r2SCAN on HSE06 geometries run on monoclinic HfO2, W-La pair (W_Hf–La_Hf), charge +2, spin 1/2, about C1 symmetry, nucleus: W with 7 O at 1.83 to 2.23 Å, part of the defect, 4.6 Å from the atom with the most spin (remark: transition-metal guests' couplings missed their lab check; the isotropic part lacks core polarization; in a test radical the isotropic part was over 25% off the all-electron value) finished: axial ¹⁸³W hyperfine coupling b (A∥ = a + 2b) = 0.04 MHz